Calculated properties

[DFT-HSE06] Ag₂CuPO₄ [P1]: calculated direct gap E_g^dir = 2.22 eV
[RPBE] Ni20Sn3B6 [Fm-3m], (311) surface, no spin: specific surface energy = 1.65 J m⁻²
[vdW-DF-cx] Bi2Sn2S5 [P-3m1]: volume = 24.9 A^3/atom
[DFT-HSE06] Sr3Zr2O7 [Ccce]: n-type Fermi surface complexity factor N_v*K* from HSE06 = 1.6, m_e* (HSE06, lightest direction) = 0.80 m₀, largest principal electron effective mass (HSE06) = 1.31 m₀, HSE06 minimum direct CB1–CB2 splitting near the CBM = 0.03 eV, assured electron complexity factor (HSE06) = 1.6, assured electron density-of-states effective mass (HSE06) = 1.25 m₀
[band alignment (HSE06, as a correction to r2SCAN+rVV10)] columbite-type CaNb₂O₆(010) (remark: about 0.6 eV more on a face of like energy): HER driving force of conduction-band electrons at pH 7 from HSE06 = 0.65 eV, HSE06 limiting driving force for water splitting at pH 7 on the most stable surface = 0.65 eV
[r2SCAN+U] CaV₄O₆(051) [P2₁/m] (remark: with the H2O split): adsorption energy for H₂O bound to a cationic metal or metalloid centre = -2.88 eV
[DFT-HSE06] NaAu(SeO₃)₂ [P1̄]: magnetic moment = 0.00 μB per atom
[DFT-r2SCAN] Zr₄Rh₂N(100) [Fd3̄m]: specific surface energy = 2.03 J m⁻²
[r2SCAN+rVV10] CaGdMg₂(102) [P4/mmm]: WF = 3.38 eV
[DFT-r2SCAN] Ba₈FeNb₇O₂₈ [Cm]: formation enthalpy = -2.93 eV/atom
[r2SCAN+rVV10] LaIn₃I₆ [P2₁/c], neutral Vac_I: change in net spin moment caused by a single vacancy = 1 μB
[DFT-r2SCAN] MoAs₂O₇ [P2₁/c]: shear modulus = 15 GPa, elastic modulus = 36 GPa
[DFT-r2SCAN] LaNiCd [Cmcm]: formation enthalpy = -0.33 eV/atom
[DFT-r2SCAN] YPaRh₂ [Fm3̄m]: formation enthalpy = -0.67 eV/atom
[DFT-HSE06] GeCl [R3̄m]: calculated band-gap energy = 1.00 eV
[DD-r2SCANH with spin-orbit coupling] SnGe2Si [I-42d]: calculated band-gap energy = 0.82 eV
[DFT-r2SCAN] ThIrSn [P6̄2m]: volume = 22.7 A^3/atom
[DFT-r2SCAN] Pd₁₅InBi₄ [P4/mmm]: calculated density = 12.46 g/cm3, decomposition energy (negative if stable) = 16 meV/atom, atomization energy per atom = 3.93 eV/atom, density of states at the Fermi level = 0.60 per eV per atom
[DFT-r2SCAN] ThAlGe [Cmcm]: magnetic moment = 0.00 μB per atom
[DFT-r2SCAN] Fe₆Sn₂Si [P6̄2m]: magnetic moment = 1.52 μB per atom
[r2SCAN+U] Fe₇Ti₅O₁₈ [P1]: formation enthalpy = -2.43 eV/atom
[r2SCAN0] CuMg31O32 [P4/mmm] (remark: the magnetic order is undecided): maximum local magnetic moment = 0.81 μB, volume magnetization μ_0M = 0.02 T
[DFT-r2SCAN] TaAu₈ [I4/mmm]: shear modulus = 24 GPa, elastic modulus = 67 GPa
[r2SCAN+rVV10] In2SiTe [I-42d]: calculated density = 5.07 g/cm3, decomposition energy (negative if stable) = 80 meV/atom, atomization energy per atom = 3.28 eV/atom
[the study of adsorption in HSE06 (starting from r2SCAN+rVV10's structures)] LiTeBr4 [Cccm], (111) surface: adsorption energy E_ads of CO calculated with the HSE06 hybrid functional = -0.16 eV
[r2SCAN+U] Sr2FeO4 [I4/mmm]: calculated density = 5.30 g/cm3, decomposition energy (negative if stable) = -21 meV/atom, density of states at the Fermi level = 0.09 per eV per atom
[DFT-r2SCAN] ZrCoNi [Imma]: maximum local magnetic moment = 1.41 μB, volume magnetization μ_0M = 0.00 T, absolute value of the spin polarization at E_F = 0.00 %, energy of the lowest non-ferromagnetic order relative to the ferromagnetic state = -18 meV per magnetic atom
[DFT-r2SCAN] Tb₂MgGa₂(211) [P4/mbm]: WF = 3.60 eV
[DFT-r2SCAN] Pd₄SiAs [Pnma]: volume = 14.9 A^3/atom
[DFT-r2SCAN] RhAuSn₂(101̄0) [P3̄m1]: ΔE_H* (r2SCAN) = -0.12 eV, ΔE_CO* (r2SCAN) = -1.159 eV, r2SCAN adsorption energy of H relative to that of CO = 1.04 eV
[DFT-r2SCAN] Sc₂AuZn₁₆(0001) [R3m] (remark: on the ScZn3 side of (0001), next to Sc and Zn): r²SCAN co-adsorption energy of adjacent CH₄ fragments = -0.01 eV
[DFT-r2SCAN] Sc₂GaC MAX phase: K_0 = 94 GPa